Computed values

Q: What does r2SCAN+rVV10 give for the reaction O-H* + AlH3(NMe3) → O-AlH2(NMe3)* + H2 (first ligand exchange) on α-cristobalite SiO2(101) slab with 4.9 single Si–OH groups per square nanometer of surface (1.63 nm² cell) (remark: this method missed its lab check on barriers)?
A: The E(TS) − E(adsorbed reactants) is 0.42 eV, the energy of the activated complex with the isolated reactants taken as zero is -0.37 eV and the reverse activation barrier Ea,r with respect to the adsorbed products is 1.74 eV.

Q: What does r2SCAN+rVV10 give for the reaction Ge-H* + SiH2(NEt2)2 → Ge-NEt2* + SiH3(NEt2) (ligand's swap with surface hydrogen) on H-passivated Ge(100)-(2×1), each dimer atom bonded to one H (1.28 nm² cell) (remark: not checked against measurements; a lower path may exist)?
A: The surface reaction barrier from the adsorbed reactant, E_act is 1.42 eV, the ΔE‡ measured from the infinitely separated reactants is 0.80 eV, the Eb,rev referenced to the adsorbed products is 0.75 eV and the overall barrier height, largest energy difference between any state and a later, higher one, counting desorption is 1.42 eV.